Computed values

methylated amorphous SiO2 (a model of SiOCH), with 2.8 Si-CH3 and 1.4 OH per nm², reaction Co(CO)3(NO) → Co(CO)2(NO)* + CO, 1.45 nm² cell | HSE06-D3(BJ)//r2SCAN+rVV10 (remark: r2SCAN+rVV10 missed its lab check on barriers; its electronic state is in doubt; one patch of a glass that a learned potential made; the slab may have a lower form) | activation barrier (from the adsorbed state) 1.43 eV | transition-state energy (relative to the separated reactants) 0.86 eV